La5Co2Al3 (Cmcm) by DFT (r2SCAN) → calculated band gap 0.00 eV
Sr3SnRuO7 (I4mm) by DFT (r2SCAN) → calculated band gap 0.00 eV
La2RuPdC (P4/mmm) by DFT (r2SCAN) → calculated band gap 0.00 eV
Ba3Ga2SnSi (Imm2) by hybrid DFT (HSE06) → calculated band gap 0.00 eV
Y4GeTe3 (I4/mmm) by hybrid DFT (HSE06) → calculated band gap 0.00 eV
C6H11NO3 (P21) by hybrid DFT (HSE06) → calculated band gap 6.95 eV
K3Na5Cl8 (R-3m) by hybrid DFT (HSE06) → calculated band gap 6.45 eV
Na2Tl2PdO6 (C2/m) by hybrid DFT (HSE06) → calculated band gap 2.74 eV